AgCdPS₄ (I4̄, no. 82) / r2SCAN+rVV10 / density-of-states mass of the electrons 0.313 mₑ / electron mass in the lightest direction 0.285 mₑ / electron mass in the heaviest direction 0.416 mₑ / least vertical distance from the electrons' band to the next, near its edge 1.17 eV / density-of-states mass of the holes 1.642 mₑ / hole mass in the lightest direction 0.752 mₑ
Li₁₀PbSi₂O₁₀ (C2/m, no. 12) / DFT-r2SCAN / density-of-states mass of the electrons 1.93 mₑ / electron mass in the lightest direction 0.93 mₑ / electrons' distance to the next band at their edge 0.92 eV / density-of-states mass of the holes 6.67 mₑ / hole mass in the lightest direction 2.68 mₑ / holes' distance to the next band at their edge 0.74 eV
RbICl₂ (R3̄m, no. 166) / r2SCAN+rVV10 / density-of-states mass of the electrons 2.15 mₑ / electron mass in the lightest direction 0.57 mₑ / electron mass in the heaviest direction 2.54 mₑ / electrons' distance to the next band at their edge 3.68 eV / density-of-states mass of the holes 3.49 mₑ / hole mass in the lightest direction 0.83 mₑ
MgCd₂MnTe₄ (I4̄2m, no. 121) / r2SCAN+rVV10 / density-of-states mass of the electrons 0.22 mₑ / electron mass in the lightest direction 0.22 mₑ / electron mass in the heaviest direction 0.30 mₑ / electrons' distance to the next band at their edge 0.29 eV / density-of-states mass of the holes 2.22 mₑ / hole mass in the lightest direction 0.73 mₑ
AgI (P3̄m1, no. 164) / r2SCAN+D4 / density-of-states mass of the electrons 0.27 mₑ / electrons' least distance to the next band, among the states near their edge 1.87 eV / electron mass in the lightest direction 0.21 mₑ / electron mass in the heaviest direction 0.31 mₑ / electrons' distance to the next band at their edge 1.94 eV / density-of-states mass of the holes 3.89 mₑ; vs experimental value: AgI (phase not stated): electron mass = 0.53 m_e (weighted average over directions)
CaCd₂As₂ (P3̄m1, no. 164) / r2SCAN+rVV10 / density-of-states mass of the electrons 0.10 mₑ / electron mass in the lightest direction 0.08 mₑ / electron mass in the heaviest direction 0.20 mₑ / electrons' distance to the next band at their edge 0.38 eV / density-of-states mass of the holes 0.71 mₑ / hole mass in the lightest direction 0.32 mₑ
Hg₂InSe₃I (P2₁, no. 4) / r2SCAN+rVV10 / density-of-states mass of the electrons 0.13 mₑ / electron mass in the lightest direction 0.13 mₑ / electron mass in the heaviest direction 0.16 mₑ / electrons' distance to the next band at their edge 1.77 eV / density-of-states mass of the holes 1.19 mₑ / hole mass in the lightest direction 0.62 mₑ
Ra2SnO4 (I4/mmm) / DFT-r2SCAN / density-of-states mass of the electrons 0.32 mₑ / electron mass in the lightest direction 0.32 mₑ / electron mass in the heaviest direction 0.33 mₑ / electrons' distance to the next band at their edge 1.66 eV / density-of-states mass of the holes 4.18 mₑ / hole mass in the lightest direction 1.25 mₑ
Ga₃GeS₃ (R3̄m, no. 166) / r2SCAN+D4 / density-of-states mass of the electrons 0.32 mₑ / electrons' least distance to the next band, among the states near their edge 0.13 eV / electron mass in the lightest direction 0.27 mₑ / electron mass in the heaviest direction 0.40 mₑ / electrons' distance to the next band at their edge 0.40 eV / density-of-states mass of the holes 0.86 mₑ
ordered Hg₂AsBr₀.₅Cl₀.₅ (Pmma, no. 51) / r2SCAN+D4 / density-of-states mass of the electrons 0.13 mₑ / electrons' least distance to the next band, among the states near their edge 1.04 eV / electron mass in the lightest direction 0.05 mₑ / electron mass in the heaviest direction 0.22 mₑ / electrons' distance to the next band at their edge 1.15 eV / density-of-states mass of the holes 2.01 mₑ
LuInGa₂O₆ (P1̄, no. 2) / DFT-r2SCAN / density-of-states mass of the electrons 0.30 mₑ / electron mass in the lightest direction 0.29 mₑ / electron mass in the heaviest direction 0.33 mₑ / electrons' distance to the next band at their edge 3.22 eV / density-of-states mass of the holes 5.20 mₑ / hole mass in the lightest direction 2.34 mₑ
CsMgI3 (P63/mmc) / r2SCAN+rVV10 / density-of-states mass of the electrons 0.83 mₑ / electron mass in the lightest direction 0.50 mₑ / electron mass in the heaviest direction 0.56 mₑ / electrons' distance to the next band at their edge 0.72 eV / density-of-states mass of the holes 0.99 mₑ / hole mass in the lightest direction 0.89 mₑ
CrSBr (P42/mmc) / r2SCAN+rVV10 / density-of-states mass of the electrons 0.36 mₑ / electron mass in the lightest direction 0.09 mₑ / electron mass in the heaviest direction 1.86 mₑ / electrons' distance to the next band at their edge 0.30 eV / density-of-states mass of the holes 1.18 mₑ / hole mass in the lightest direction 0.37 mₑ
GeSb₂Se₄ (R3̄m, no. 166) / r2SCAN+rVV10 / density-of-states mass of the electrons 0.19 mₑ / electron mass in the lightest direction 0.15 mₑ / electron mass in the heaviest direction 0.43 mₑ / electrons' distance to the next band at their edge 0.64 eV / density-of-states mass of the holes 0.20 mₑ / hole mass in the lightest direction 0.19 mₑ
InTe (C2/m, no. 12) / r2SCAN+rVV10 / density-of-states mass of the electrons 0.25 mₑ / electron mass in the lightest direction 0.18 mₑ / electron mass in the heaviest direction 0.53 mₑ / electrons' distance to the next band at their edge 1.31 eV / density-of-states mass of the holes 1.29 mₑ / hole mass in the lightest direction 0.12 mₑ; vs experimental value: InTe (tetragonal, I4/mcm): electron mass = 0.09 m_e, hole mass = 0.26 m_e
PbIn₂S₄ (Fd3̄m, no. 227) / r2SCAN+rVV10 / density-of-states mass of the electrons 0.99 mₑ / electron mass in the lightest direction 0.48 mₑ / electron mass in the heaviest direction 0.48 mₑ / electrons' distance to the next band at their edge 0.00 eV / density-of-states mass of the holes 5.40 mₑ / hole mass in the lightest direction 0.76 mₑ
PbSn₂GeS₄ (R3m, no. 160) / DFT-r2SCAN / density-of-states mass of the electrons 0.86 mₑ / electron mass in the lightest direction 0.28 mₑ / electron mass in the heaviest direction 0.30 mₑ / electrons' distance to the next band at their edge 1.21 eV / density-of-states mass of the holes 0.47 mₑ / hole mass in the lightest direction 0.17 mₑ
In₂Ga₄O₉ (C2/m, no. 12) / DFT-r2SCAN / density-of-states mass of the electrons 0.25 mₑ / electron mass in the lightest direction 0.25 mₑ / electron mass in the heaviest direction 0.26 mₑ / electrons' distance to the next band at their edge 3.51 eV / density-of-states mass of the holes 10.94 mₑ / hole mass in the lightest direction 1.70 mₑ
Cs₂Sn₂O₃ (Pnma, no. 62) / r2SCAN+rVV10 / density-of-states mass of the electrons 5.67 mₑ / electron mass in the lightest direction 1.02 mₑ / electron mass in the heaviest direction 3.18 mₑ / electrons' distance to the next band at their edge 0.13 eV / density-of-states mass of the holes 6.89 mₑ / hole mass in the lightest direction 2.53 mₑ
Ag₂ZnTeI₂ (P3m1, no. 156) / r2SCAN+rVV10 / density-of-states mass of the electrons 0.15 mₑ / electron mass in the lightest direction 0.14 mₑ / electron mass in the heaviest direction 0.21 mₑ / electrons' distance to the next band at their edge 0.94 eV / density-of-states mass of the holes 1.43 mₑ / hole mass in the lightest direction 0.54 mₑ
ordered Cd₀.₅Zn₀.₅GeO₃ (R3̄, no. 148) / DFT-r2SCAN / density-of-states mass of the electrons 0.25 mₑ / electron mass in the lightest direction 0.25 mₑ / electron mass in the heaviest direction 0.25 mₑ / electrons' distance to the next band at their edge 2.84 eV / density-of-states mass of the holes 15.78 mₑ / hole mass in the lightest direction 4.08 mₑ
SrAl₂C₂ (P3̄m1, no. 164) / r2SCAN+rVV10 / density-of-states mass of the electrons 1.06 mₑ / electron mass in the lightest direction 0.28 mₑ / electron mass in the heaviest direction 0.99 mₑ / electrons' distance to the next band at their edge 3.85 eV / density-of-states mass of the holes 1.76 mₑ / hole mass in the lightest direction 0.67 mₑ
LuAl₃C₃ (P6₃/mmc, no. 194) / r2SCAN+rVV10 / density-of-states mass of the electrons 0.85 mₑ / electron mass in the lightest direction 0.25 mₑ / electron mass in the heaviest direction 0.60 mₑ / electrons' distance to the next band at their edge 0.36 eV / density-of-states mass of the holes 0.52 mₑ / hole mass in the lightest direction 0.15 mₑ
BaZnO2 (P3121) / DFT-r2SCAN / density-of-states mass of the electrons 0.40 mₑ / electron mass in the lightest direction 0.38 mₑ / electron mass in the heaviest direction 0.42 mₑ / electrons' distance to the next band at their edge 1.59 eV / density-of-states mass of the holes 4.76 mₑ / hole mass in the lightest direction 3.84 mₑ
NaAgBr₂ (P4/mmm, no. 123) / r2SCAN+rVV10 / density-of-states mass of the electrons 0.25 mₑ / electron mass in the lightest direction 0.25 mₑ / electron mass in the heaviest direction 0.27 mₑ / electrons' distance to the next band at their edge 3.07 eV / density-of-states mass of the holes 2.31 mₑ / hole mass in the lightest direction 0.39 mₑ
BaGaSbO (P6₃mc, no. 186) / DFT-r2SCAN / density-of-states mass of the electrons 0.26 mₑ / electron mass in the lightest direction 0.08 mₑ / electron mass in the heaviest direction 3.95 mₑ / electrons' distance to the next band at their edge 0.09 eV / density-of-states mass of the holes 1.17 mₑ / hole mass in the lightest direction 0.34 mₑ
Ga₂CrS₄ (C2/m, no. 12) / r2SCAN+rVV10 / density-of-states mass of the electrons 0.58 mₑ / electron mass in the lightest direction 0.24 mₑ / electron mass in the heaviest direction 0.89 mₑ / electrons' distance to the next band at their edge 0.28 eV / density-of-states mass of the holes 5.14 mₑ / hole mass in the lightest direction 1.62 mₑ
GeO₂ (I4̄2d, no. 122) / DFT-r2SCAN / density-of-states mass of the electrons 0.49 mₑ / electron mass in the lightest direction 0.461 mₑ / electron mass in the heaviest direction 0.516 mₑ / least vertical distance from the electrons' band to the next, near its edge 4.51 eV / density-of-states mass of the holes 13.864 mₑ / hole mass in the lightest direction 4.508 mₑ
BaCuSbSe₃ (Cmcm, no. 63) / a calculation of effective masses (r2SCAN on HSE06's structure, without spin-orbit coupling) / density-of-states mass of the electrons 1.26 mₑ / electron mass in the heaviest direction 3.68 mₑ / density-of-states mass of the holes 0.49 mₑ / holes' least distance to the next band, among the states near their edge 0.47 eV
Sr(OH)₂ (P3̄m1, no. 164) / r2SCAN+rVV10 / density-of-states mass of the electrons 0.47 mₑ / electron mass in the lightest direction 0.46 mₑ / electron mass in the heaviest direction 0.51 mₑ / electrons' distance to the next band at their edge 3.67 eV / density-of-states mass of the holes 3.96 mₑ / hole mass in the lightest direction 1.85 mₑ
Sn₂P₂Se₆ (R3̄, no. 148) / r2SCAN+rVV10 / density-of-states mass of the electrons 0.42 mₑ / electron mass in the lightest direction 0.28 mₑ / electron mass in the heaviest direction 1.17 mₑ / electrons' distance to the next band at their edge 1.13 eV / density-of-states mass of the holes 2.25 mₑ / hole mass in the lightest direction 0.44 mₑ
Rb₄TiO₄ (I4̄, no. 82) / DFT-r2SCAN / density-of-states mass of the electrons 0.64 mₑ / electron mass in the lightest direction 0.59 mₑ / electron mass in the heaviest direction 0.76 mₑ / electrons' distance to the next band at their edge 2.96 eV / density-of-states mass of the holes 21.44 mₑ / hole mass in the lightest direction 16.52 mₑ